{"formula": "BaV2O6", "sg": "P-31m", "xc": "r2SCAN+SOC", "intrinsic Seebeck coefficient at 900 K [uV/K]": 42}